Q: What does DFT (LDA) give for a freestanding sheet of ZrSn3S8 (-1.2% biaxial strain in its plane)?
A: The hole mass (harmonic mean over directions) is 0.339 m_e.

Task: estimate the r2SCAN+rVV10 result for ordered Mg0.5Zn0.5SiN2 (Pc, monoclinic).
Answer: hole mass (harmonic mean over directions) 1.127 m_e

Task: estimate the DFT (LDA) result for MgGeO2 (Cmc21, orthorhombic) (+1.5% uniaxial strain along [010], other dimensions held).
Answer: hole mass (harmonic mean over directions) 1.002 m_e

Q: What does DFT-r2SCAN give for gallium niobate (P21/c, monoclinic) (on the lattice of AlNbO4)?
A: The hole mass (harmonic mean over directions) is 1.892 m_e.